First-principles data

crystal & space group & system & functional & remark & result \\
\hline
orthorhombic AlGa3NP3 & No. 25 & - & r²SCAN & without LO-TO splitting & highest optical phonon frequency at Γ 534 1/cm \\
orthorhombic Fe3Mn2 & No. 69 & - & PET-OMat-S (machine-learned potential) & - & heat of formation 0.0 eV per atom \\
Hf2ZrTi3Nb3Ga3 & Cmm2 & - & PBEsol+DMFT & - & maximum PM-phase persistent d-shell moment 0.164 Bohr magnetons; maximum short-time (τ = 0) d-shell moment 1.750 Bohr magnetons; ratio of the quasiparticle effective mass to the band mass 1.111 \\
hexagonal C2SbZnZr4 & No. 187 & - & MACE-MPA-0 (machine-learned potential) & - & lowest zone-center optical phonon frequency (negative if imaginary) 60.50 1/cm \\
Ag3VTe4 & P-43m & - & PET-OMAD-S (machine-learned potential) & - & isotropic shear modulus μ (Hill approximation) 4.26 GPa; VRH Young's modulus 11.60 GPa; elastic modulus C11 25.62 GPa; elastic modulus C12 8.19 GPa; elastic modulus C44 2.52 GPa; largest normal-mode wavenumber at the simulation cell's Brillouin-zone center 264.6 1/cm \\
trigonal Al8LaZr3 & No. 156 & - & HSE & - & volume per atom 19 A^3/atom \\
monoclinic CoSi2Zr2 & No. 12 & uniaxial [100] strain of -1% & GAM & - & volume per atom 15 A^3/atom \\
tetragonal Ir2MoTa & No. 119 & in the unit cell of TaFeIr2 & r²SCAN & - & DOS within ~0.2 eV of EF 0.767 states/eV per atom; Fermi velocity averaged over the Fermi surface 4.290 10⁵ m/s \\
orthorhombic CuTaTiV & No. 40 & - & r2SCAN+D3(BJ) & - & volume per atom 15 A^3/atom \\
chalcopyrite AgSe2Tl & - & ε_biax = -1.5% in the (100) plane & PET-OMAD-S (machine-learned potential) & - & lowest zone-center optical phonon frequency (negative if imaginary) 26.59 1/cm \\
monoclinic NbW & No. 11 & in the unit cell of TaNb & r²SCAN & - & electron-phonon resistivity at 300 K 10 μΩ-cm \\
triclinic Hf2SSe2SnTe3 & No. 1 & - & mTASK & - & DOS within ~0.4 eV of EF 0.128 states/eV per atom \\